| compound | symmetry | functional | electron mass within layers [m_e] | electron density of states mass [m_e] | effective density of conduction states at 300 K [per cm³] | distance to the next conduction band [eV] | hole mass [m_e] | hole mass within layers [m_e] |
|---|---|---|---|---|---|---|---|---|
| Tl$_4$Sb$_2$O$_5$ | Cm | r²SCAN | 0.62 | 0.81 | 1.8e+19 | 0.00 | 2.2 | 3.9 |